Computed values

Formula & Space group & Functional & Result \\
\hline
Au$_3$CuIn & P2$_1$/c & DFT-r2SCAN & a-axis length 7.324 angstrom; b lattice parameter 5.601 angstrom; c lattice constant 8.780 angstrom; ρ$_{calc}$ 14.86 g/cm3; mean NN distance 2.688 angstrom; angle between the a and c axes of the conventional cell 107.3 deg \\
CdZnGeO$_4$ & Cm & DFT-PBEsol & VRH shear modulus G 47.81 GPa; E$_{Hill}$ 129.8 GPa; ν$_H$ 0.357 \\